DFT results

formula; symmetry; method; result
Pd3InSb2; No. 11; r2SCAN; "electrons per atom (filled shells, Pd 4d) 9.3; band centre from the Fermi level (filled shells, Pd 4d) -3.42 eV; electrons per atom (filled shells, In 5s) 1.3; band centre from the Fermi level (filled shells, In 5s) -5.70 eV; electrons per atom (filled shells, In 5p) 1.9; band centre from the Fermi level (filled shells, In 5p) -3.58 eV"
LaAg2Ga2; No. 139; r2SCAN; "electrons per atom (filled shells, La 5d) 2.1; band centre from the Fermi level (filled shells, La 5d) -1.97 eV; electrons per atom (filled shells, La 4f) 0.1; band centre from the Fermi level (filled shells, La 4f) -1.62 eV; electrons per atom (filled shells, Ag 4d) 9.7; band centre from the Fermi level (filled shells, Ag 4d) -5.03 eV"